First-principles data

Crystal & System & Method & Remark & Substitution energy E_sub [eV] \\
\hline
famatinite-type Cu3SbSe4 & substitutional vanadium on the Sb site, 1 in 4 & r2SCAN+SOC & doubtful: it includes the strain energy of another functional's geometry & -1.45 \\